At the r2SCAN+rVV10 level, the reaction HfCp(NMe2)3 → C11H22HfN3* + H* (by C-H scission; HfCp(NMe2)3 = (cyclopentadienyl)tris(dimethylamido)hafnium) at a full inhibitor layer of hexanethiol (bound by HexSH → C6H13S* + ½ H2; 6.1 per nm²) on clean (111) surface of copper (supercell area of 1.48 nm²) (remark: not checked against measurements; a surface atom is drawn up, over an unknown barrier; from a constrained structure, not a true saddle; its electronic state is in doubt) shows an E_TS relative to the separated reactants of 4.65 eV, a transition-state energy relative to the adsorbed state of 5.16 eV and an increase in TS energy caused by the inhibitor, relative to the uninhibited surface, each at its best site of 5.29 eV. At the r²SCAN level, cubic W (Im-3m, #229) (constant hydrostatic P = 4 GPa, tension ∥ [111], other σ_ij relaxed, σ and ε referenced to the state under P alone) shows a length of the most stretched W–W bond at 12.5% tensile strain of 3.073 Å, a length of the most stretched W–W bond at 15% tensile strain of 3.141 Å, a length of the most stretched W–W bond at 17.5% tensile strain of 3.210 Å, a length of the most stretched W–W bond at 20% tensile strain of 3.278 Å, a length of the most stretched W–W bond at 22.5% tensile strain of 3.346 Å and a length of the most stretched W–W bond at 25% tensile strain of 3.415 Å. At the scalar-relativistic r2SCAN level, an isolated pair of neutral Cd and Xe atoms (lowest electronic state found, the interaction energy over the bare nuclei's repulsion) (remark: not checked against measurements) shows a Coulomb screening factor for atoms 2.4 Å apart of 0.000147, a Coulomb screening factor for atoms 2.6 Å apart of 8.97e-05, a Coulomb screening factor for atoms 2.8 Å apart of 5.44e-05, a Coulomb screening factor for atoms 3 Å apart of 3.23e-05, a Coulomb screening factor for atoms 3.25 Å apart of 1.6e-05 and a Coulomb screening factor for atoms 3.5 Å apart of 7.14e-06. At the ωB97M-V//r2SCAN+rVV10 level, the reaction O-H* + Ru(dmpd)2 → O-Ru(dmpd)* + Hdmpd (Ru(dmpd)2 = bis(2,4-dimethylpentadienyl)ruthenium) at a full inhibitor layer of (dimethylamino)trimethylsilane (bound by SiMe3(NMe2) + H* → SiC3H9* + C2H7N; 2.8 per nm²) on a-SiO2 with an OH site density of 4.1 sites/nm² (supercell area of 1.45 nm²) (remark: not checked against measurements; from a constrained structure, not a true saddle; one patch of a glass that a learned potential made; the slab has a lower form) shows an E_TS relative to the separated reactants of 2.39 eV, a transition-state energy relative to the adsorbed state of 3.10 eV and an increase in TS energy caused by the inhibitor, relative to the uninhibited surface, each at its best site of 2.26 eV. At the r2SCAN-D4//ωB97X-D3(BJ) level, the gas-phase abstraction Co(acac)2 + H → Co(CH3C(O)CHC(CH2)O)(acac) + H2 (acac: acetylacetonate) (remark: the same calculation in ωB97M-V missed its lab check on transition metals' reaction enthalpies) shows an enthalpy of reaction at 298 K of -61.7 kJ mol⁻¹. According to r2SCAN+rVV10, titanium-doped o-Hf0.5Zr0.5O2 (Pbcn), dopant content 25% of cation sites (σ = 0, single SQS configuration, Hf12Zr12Ti8O64) has a crystal volume per cation-sublattice site of 35.05 Å3. According to HSE06, a magnesium substitutional (Mg_Si) in Si (overall spin moment 1 μB when the defect charge is -1, 0 μB when it is -2) (remark: such values missed their lab check) has an emission bandwidth at 0 K for electron capture by a center of charge -1 of 0.15 eV and a spectral width of the emission at T = 0 K (h⁺ capture, initial q = -2) of 0.14 eV. At the r2SCAN+rVV10 level, the reaction O-H* + HfCp(NMe2)3 → O-Hf(NMe2)3* + CpH (HfCp(NMe2)3 = (cyclopentadienyl)tris(dimethylamido)hafnium) on amorphous Si2N2O surface model with NH2, OH and NH groups at respective areal densities of 1.7, 3.4 and 3.4 nm⁻² (supercell area of 1.18 nm²) (remark: its edge-sharing tetrahedra may be unusually reactive; one patch of a glass that a learned potential made; the slab has a lower form) shows a length of the Hf-O bond created by the reaction, measured in the product of 1.99 Å. At the r²SCAN level, the Σ11 (113)[1-10] symmetric tilt grain boundary in fcc Ir (pulled perpendicular to the grain boundary at fixed cross-section and 0 K, 22-site bicrystal cell, 2.7 Å across at minimum, grains 13 Å thick, energy cutoff of 450 eV) (remark: not checked against measurements; usually a few % past an instability) shows a peak normal stress σ_max in an ab initio tensile test of 36.6 GPa. According to HSE06+D3(BJ)//r2SCAN+rVV10, atomic Mo on a single SnS2 sheet (1T polytype, isolated adatom) (no chemical reaction with the support) (remark: the same calculation in r2SCAN+rVV10 missed its lab check) has a binding energy relative to the free atom (positive = bound) of 3.83 eV. At the optB88-vdW//r2SCAN+rVV10 level, the reaction Ru(chd)(CO)3 → C9H7O3Ru* + H* (by C-H scission; Ru(chd)(CO)3 = tricarbonyl(1,3-cyclohexadiene)ruthenium) at a full inhibitor layer of butanal (bound by butanal → C4H7O* + ½ H2; 3.8 per nm²) on bare Ru(0001) (1.57 nm² cell) (remark: not checked against measurements; the inhibitors move aside, over an unknown barrier) shows an E_TS relative to the separated reactants of 0.36 eV, a transition-state energy relative to the adsorbed state of 1.23 eV and an increase in TS energy caused by the inhibitor, relative to the uninhibited surface, each at its best site of 2.50 eV. At the LAK on r2SCAN geometries level, a Ga atom (bonded to 4 O at 1.82 to 1.90 Å) (the lower in coupling of 2 such) in InGaZnO4 quenched into the amorphous state at 270 K ps⁻¹ (sample 6, generated by quenching, no defect introduced) (remark: such values missed their lab check; a learned potential made the glass) shows a ⁷¹Ga quadrupole coupling C_Q (eQV_zz/h) of -19.2 MHz. According to dielectric-dependent range-separated hybrid r2SCAN, an adatom of N on free-standing monolayer InSe (remark: the same atoms are lower as another defect; such values missed their lab check) has a trap level E_t − E_v (+/0) of 0.88 eV, a trap depth E_c − E_t (+/0) of 2.30 eV, an ε(+1/0) vs. vacuum of -6.07 eV, a trap level E_t − E_v (0/-) of 2.62 eV, a trap depth E_c − E_t (0/-) of 0.56 eV and an ε(0/-1) vs. vacuum of -4.33 eV. At the r²SCAN level, polar orthorhombic (Pca21) Hf0.5Zr0.5O2 with Lu on 3.12% of the cation sites and Ta on 3.12% of the cation sites (stress-free, one quasi-random Hf15Zr15LuTaO64 cell, uniform polarization reversal with oxygen crossing the cation planes, through Pbcm) (remark: not checked against measurements) shows a ferroelectric switching barrier of 162.1 meV per formula unit, an energy of the switched state relative to the initial state, with the dopant sites unchanged of 0.6 meV per formula unit and a P_s along c (ΔP/2) of 68.7 μC cm⁻². According to r2SCAN on r2SCAN+rVV10 geometries, a slab model of the orthorhombic Pca21 ZrO2 (111) surface (free-standing, 5 cation layers) (biaxially strained by +1.5%, positive and negative faces capped with OH⁻ and H⁺ respectively, 1 of each per 47 Å² cell, polar axis [001]) (remark: not checked against measurements) has a surface energy γ (mean of both faces, relative to the equally strained crystal and free H2O at 0 K) of 1.04 J/m², an energy relative to the bulk monoclinic (P21/c) phase without strain and free H2O at 0 K of 368.3 meV per cation, a parent-crystal energy at the film's strain, referenced to the bulk monoclinic P21/c phase at zero strain of 60.7 meV per cation and an E_ads per charge pair put on the faces of the bare film by taking up H2O (negative if favourable) of -1.987 eV. According to r2SCAN-D4//rev-vdW-DF2, the sublimation 1/2 Ni2(C5H5)2(CO)2(s) → NiC6H5O(g) (molecular crystal, space group P-1, 4 formula units per primitive cell, an ordered model of a disordered crystal) (remark: the same calculation in rev-vdW-DF2 missed its lab check on differences between like compounds) has a vibrationless sublimation energy Δ_subE at 0 K of 165.2 kJ mol⁻¹ and a heat of sublimation at 298 K (approximated as static energy − 2RT) of 160.2 kJ mol⁻¹. According to RPBE//rev-vdW-DF2, Si2 adsorbed on Ni-terminated δ-Ni2Si(100) (axes b < a < c) (remark: the same calculation in rev-vdW-DF2 missed its lab check) has an energy of formation from SiH4(g) and H2(g) of -0.98 eV. At the HISS level, an N dangling bond (backed by three Ga) with added H near the interface of Al2O3 on Al0.25Ga0.75N(0001) (1.2 Å deep in Al0.25Ga0.75N, interface 2, N-face (000-1) Al0.25Ga0.75N/Al2O3) (remark: one site in one model; a lower structure may be missing; not checked against measurements) shows a ΔE_rxn for passivation at E_F = (E_C + E_V)/2 of Al0.25Ga0.75N (molecular H2 reservoir, negative = exothermic) of -2.26 eV. At the PBE0-D3(BJ)//ωB97X-D3(BJ) level, e + PH2(NH2) → H + PH(NH2)+ + 2e (dissociative ionization, gas phase) (remark: not checked against measurements) shows a thermochemical reaction threshold ΔE(0 K) of 10.55 eV. At the rev-vdW-DF2 level, the reaction Ta(CH3)Cl* → TaCl* + CH3* on N-terminated ε-TaN(10-11) shows a breaking Ta-C bond distance at the TS of 3.04 Å, an imaginary frequency of the transition state (magnitude, rigid slab) of 61 1/cm, a net Bader charge of the adsorbate at the transition state of 0.21 e and a zero-point vibrational energy correction to the forward reaction barrier of -0.07 eV. At the r2SCAN on r2SCAN+rVV10 geometries level, a surface Al atom (bonded to 5 O; 1.2 Å below the adsorbate-free surface's top heavy atom) beside reacted SiI4 (split into I3Si (on Al and O) and I (on Al)) on clean α-Al2O3(0001) (θ = 0.73 nm⁻²) (remark: other products may be lower) shows a ground-state Bader charge of Al of 2.48 e and an atoms-in-molecules (AIM) charge on Al with the core vacancy present and its charge counted of 2.92 e. According to harmonic transition-state theory on rev-vdW-DF2, the reaction Al(CH3)3Cl* → Al(CH3)3* + Cl* on Al-terminated θ-CuAl2(001) (remark: this method missed its lab check on barriers; no saddle, as the path falls straight to the products) has a log10 of the forward rate coefficient in s⁻¹ at 200 °C of 8.4, a log10 of the forward rate coefficient in s⁻¹ at 300 °C of 8.7, a log10 of the forward rate coefficient in s⁻¹ at 400 °C of 9.0 and a 300 °C reverse rate constant per site at unit coverages, log10(k/s⁻¹) of 7.1. According to rev-vdW-DF2, gaseous Cu2(C14H25N2O)2 in the saturated vapor over solid Cu2(C14H25N2O)2 (C14H25N2O has SMILES COC(=NC1CCCCC1)[N-]C1CCCCC1) (molecular solid crystallizing in P21/c, primitive cell containing 2 formula units) (remark: this method missed its lab check on differences between like compounds; melting and decomposition are ignored; this method overstates metal-organics' vapor pressures, on average over tenfold; a very soft mode may overstate the entropy and pressure; this functional's sublimation energies depend on the pseudopotentials) has a mole fraction at T(P_vap = 1 Torr) of 1. According to PBEsol on HSE06 geometries, the model's 56 O atoms bonded to two Ge in the amorphous GeO2 in a stack of nitrided GeO2 on Ge(001) (remark: atoms' shifts narrowly missed their lab check; one small model of the interface) has a site-averaged O 1s XPS binding energy shift from the mean peak position inside the amorphous GeO2 (initial-state approximation) of -0.02 eV, a minimum initial-state ΔBE(O 1s) vs. mean line in the a-GeO2 interior of -0.43 eV and a maximum initial-state O 1s core-level shift relative to the mean line inside the amorphous GeO2 of 0.31 eV.